DFT (LDA) run on GaAl2As2Sb (space group Imm2), neutral Al vacancy, 30-atom cell, from the pure elements (remark: doubtful: it includes the strain energy of another functional's geometry) finished: formation energy = 3.68 eV
hybrid DFT (HSE06) run on orthorhombic ordered In0.125Ga0.875Sb (space group Pmm2), neutral antimony vacancy defect (site 2 of 6), 32-atom supercell, elemental reference states (remark: doubtful: it includes the strain energy of another functional's geometry) finished: formation energy = 2.81 eV
DFT (r2SCAN) run on tetragonal ordered Hf0.75Zr0.25C (space group P4/mmm), neutral carbon vacancy defect (next to 5 Hf and 1 Zr), 32-atom supercell, elemental reference states finished: formation energy = 1.74 eV
hybrid DFT (HSE06) run on triclinic Ga3Ca3Si (space group P-1), neutral calcium vacancy defect (8-fold site), 28-atom supercell, elemental reference states (remark: doubtful: it includes the strain energy of another functional's geometry) finished: formation energy = 2.14 eV